CaCu2P4 in I4/mmm by DFT (PBEsol) (remark: without LO-TO splitting) => ω$_{max}$(Γ) 506 1/cm
LiIn2PS2 in I-4m2 by DFT (PBEsol) (remark: without LO-TO splitting) => ω$_{max}$(Γ) 374 1/cm
rocksalt yttrium(III) nitride in Fm$\bar{3}$m, no. 225, under +1.2% shear between [001] and [110] by r2SCAN meta-GGA (remark: without LO-TO splitting) => ω$_{max}$(Γ) 201 1/cm
CsKH$_{2}$I$_{4}$ in I422, no. 97, at a pressure of 1 GPa by r2SCAN meta-GGA (remark: without LO-TO splitting) => ω$_{max}$(Γ) 804 1/cm